Calculated properties

| compound | space group | case | method | remark | result |
|---|---|---|---|---|---|
| SiN2 | Pa-3 | substitutional Ga on the N site (Ga_{N}), 1 in 32 | N12 | - | net spin magnetisation per cell 2 Bohr magnetons; largest single-site spin moment (m_max) 0.576 Bohr magnetons |
| Al2AsSb | P3m1 | neutral As vacancy defect (Vac_{As}) (site 1 of 2), 32-atom cell | r²SCAN+D3(BJ)-ATM | doubtful: the moment doesn't fit the electron count, so bands are partly filled on this k-mesh | net spin magnetisation per cell 0.778 Bohr magnetons; largest single-site spin moment (m_max) 0.081 Bohr magnetons |
| Al2CO | P-4m2 | substitutional N on the C site (N_{C}), 1 in 8 | revM06 | doubtful | net spin magnetisation per cell 0.500 Bohr magnetons; largest single-site spin moment (m_max) 0.009 Bohr magnetons |
| tetragonal scheelite BiVO4 | I41/a | Zr substituting for Bi, 1 in 4 | GGA-PBEsol | - | net spin magnetisation per cell 1 Bohr magnetons; largest single-site spin moment (m_max) 0.300 Bohr magnetons |
| K2H6CoP2O8 | C2/m | neutral H vacancy defect (Vac_{H}) (next to 1 P), 38-atom cell | r²SCAN+rVV10 | - | net spin magnetisation per cell 7 Bohr magnetons; largest single-site spin moment (m_max) 2.666 Bohr magnetons |
| Ba3LaRu2O9 | P63/mmc | Cl substituting for O (6-fold site), 1 in 18 | PBEsol0 | - | net spin magnetisation per cell 5 Bohr magnetons; largest single-site spin moment (m_max) 0.889 Bohr magnetons |
| double perovskite MgBa2TeO6 | - | substitutional vanadium on the Te site, 1 in 4 | r²SCAN+D3(BJ)-ATM | - | net spin magnetisation per cell 1 Bohr magnetons; largest single-site spin moment (m_max) 0.137 Bohr magnetons |
| Zn4Hg2S3Se3 | P1 | neutral Zn vacancy defect (Vac_{Zn}) (site 1 of 4), 24-atom cell | TM | doubtful: the moment doesn't fit the electron count, so bands are partly filled on this k-mesh | net spin magnetisation per cell 0.903 Bohr magnetons; largest single-site spin moment (m_max) 0.120 Bohr magnetons |
| Ba2LuSbO6 | Fm-3m | neutral Sb vacancy, 40-atom cell | r2SCAN meta-GGA | - | net spin magnetisation per cell 5 Bohr magnetons; largest single-site spin moment (m_max) 0.580 Bohr magnetons |
| AgCuF6 | P312 | neutral F vacancy, 24-atom cell | HSE06 hybrid DFT | doubtful | net spin magnetisation per cell 1 Bohr magnetons; largest single-site spin moment (m_max) 1.160 Bohr magnetons |
| K2CdSn | Cmcm | Al substituting for Cd, 1 in 8 | r²SCAN+D3(BJ) | doubtful | net spin magnetisation per cell 0.132 Bohr magnetons; largest single-site spin moment (m_max) 0.009 Bohr magnetons |
| CoBaKH6 | F-43m | neutral H vacancy defect (Vac_{H}), 36-atom cell | r2SCAN meta-GGA | - | net spin magnetisation per cell 1 Bohr magnetons; largest single-site spin moment (m_max) 0.597 Bohr magnetons |
| GaAl3AsSb3 | P3m1 | neutral Sb vacancy (site 3 of 3), 32-atom cell | optB86b-vdW | doubtful | net spin magnetisation per cell 0.334 Bohr magnetons; largest single-site spin moment (m_max) 0.020 Bohr magnetons |
| CrSeBr | P3m1 | neutral Cr vacancy defect (Vac_{Cr}), 27-atom cell | rVV10 | - | net spin magnetisation per cell 21 Bohr magnetons; largest single-site spin moment (m_max) 2.973 Bohr magnetons |
| Sr2TeBr2 | R-3m | neutral H interstitial, 35-atom cell | r²SCAN+D4 | - | net spin magnetisation per cell 1 Bohr magnetons; largest single-site spin moment (m_max) 0.341 Bohr magnetons |
| HgK2Te2 | Ibam | substitutional Bi on the Te site (Bi_{Te}), 1 in 12 | r²SCAN+rVV10 | - | net spin magnetisation per cell 1 Bohr magnetons; largest single-site spin moment (m_max) 0.388 Bohr magnetons |
| CrCdRbCl6 | P312 | substitutional Mn on the Cr site (Mn_{Cr}), 1 in 6 | vdW-DF-C09 | - | net spin magnetisation per cell 19 Bohr magnetons; largest single-site spin moment (m_max) 3.624 Bohr magnetons |
| hexagonal TiBaO3 | - | substitutional Ru on the Ti site (Ru_{Ti}) (site 1 of 2), 1 in 6 | mBEEF | - | net spin magnetisation per cell 2 Bohr magnetons; largest single-site spin moment (m_max) 1.451 Bohr magnetons |
| Al2InAs2Sb | P3m1 | substitutional Zn on the In site (Zn_{In}) (next to 1 As and 3 Sb), 1 in 8 | r²SCAN0 | doubtful | net spin magnetisation per cell 0.000 Bohr magnetons; largest single-site spin moment (m_max) 0.000 Bohr magnetons |
| CoSc7Cl12 | R-3 | substitutional Ti on the Sc site (Ti_{Sc}) (next to 5 Cl and 1 Co), 1 in 14 | r2SCAN meta-GGA | - | net spin magnetisation per cell 1 Bohr magnetons; largest single-site spin moment (m_max) 0.693 Bohr magnetons |
| Zr3GeO8 | I-42m | substitutional Mn on the Ge site (Mn_{Ge}), 1 in 4 | r2SCAN meta-GGA | - | net spin magnetisation per cell 3 Bohr magnetons; largest single-site spin moment (m_max) 2.518 Bohr magnetons |
| MgC2 | P42/mnm | substitutional Ag on the Mg site (Ag_{Mg}), 1 in 16 | BLYP | - | net spin magnetisation per cell 1 Bohr magnetons; largest single-site spin moment (m_max) 0.363 Bohr magnetons |
| NaRb5O2Te | P4/mmm | neutral Rb vacancy defect (Vac_{Rb}) (12-fold site), 36-atom cell | PBEsol+SOC | doubtful: the moment doesn't fit the electron count, so bands are partly filled on this k-mesh | net spin magnetisation per cell 0.708 Bohr magnetons; largest single-site spin moment (m_max) 0.273 Bohr magnetons; highest atom-resolved orbital moment mL in absolute value 0.002 Bohr magnetons |
| ScZn2SbO6 | R3 | neutral Sc vacancy, 40-atom cell | SOGGA | - | net spin magnetisation per cell 3.001 Bohr magnetons; largest single-site spin moment (m_max) 0.235 Bohr magnetons |